DFT results

Q: What does PBE give for ScAlN2 in P4/mmm (on the lattice of ScGaN2)?
A: The bulk modulus B0 is 164 GPa.